Calculated properties

formula; symmetry; case; functional; remark; result
Au1 Ca1 La1 S1 Se2; Cmcm; at a pressure of 8 GPa; DFT-PBEsol; -; volume 21 Å³/atom
In3AlNP3; P3m1; -; LAK; doubtful: it includes the strain energy of another functional's geometry; energy of formation -0.3 eV/atom